## gas-phase abstraction Rh(cod)Cp + CH3 → Rh(cyclo[CH2CH2CHCHCH2CHCHCH])Cp + CH4, cod: 1,5-cyclooctadiene
transition-state theory with Eckart tunneling on r²SCAN-D4//ωB97X-D3(BJ) results
remark: not checked against measurements
log₁₀ of the second-order rate constant (cm³ molecule⁻¹ s⁻¹) in the infinite-pressure limit at 100 °C: -15.0
log₁₀ of the second-order rate constant (cm³ molecule⁻¹ s⁻¹) in the infinite-pressure limit at 200 °C: -14.7
log₁₀ of the second-order rate constant (cm³ molecule⁻¹ s⁻¹) in the infinite-pressure limit at 300 °C: -14.4
log₁₀ of the second-order rate constant (cm³ molecule⁻¹ s⁻¹) in the infinite-pressure limit at 400 °C: -14.2

## hexagonal AlN (space group P6_3mc), wurtzite structure, in compression along [0001], other stresses relaxed
DFT-r2SCAN results
transverse strain along [2-1-10] at 9% compressive strain: 2.5 %
transverse strain along [2-1-10] at 9.5% compressive strain: 2.7 %
transverse strain along [2-1-10] at 10% compressive strain: 2.9 %